At the GGA-PBE level, Zr3ScN4 (Pm-3m) shows an energy of mixing ΔE_mix (reference states: ZrN and ScN, both in space group Fm3̄m) of -29.16 meV per atom.